formula & functional & remark & reaction energy E$_{rxn}$, non-interacting separate adsorbates [eV] \\
\hline
Al(CH$_{3}$)Br$_{2}$* → Al(CH$_{3}$)Br* + Br* on Mo(111) & rev-vdW-DF2 & this method puts whole depositions too far uphill & -0.33 \\
decomposition of surface-bound cyclo[C(C(CH)(CH$_{2}$))CCHC(CH$_{2}$)CHCH] to adsorbed cyclo[C(C(C)(CH$_{2}$))CCHC(CH$_{2}$)CHCH] and adsorbed H over Ru(10-15) & r²SCAN+rVV10//rev-vdW-DF2 & not checked against measurements & -0.20 \\